r2SCAN+rVV10 with HSE06's edges gives beta-MoGe2 a Schottky barrier for electrons against GaN(10−10) by r2SCAN+rVV10 with HSE06's edges of 1.23 eV and a Schottky barrier for holes against GaN(10−10) by r2SCAN+rVV10 with HSE06's edges of 2.01 eV.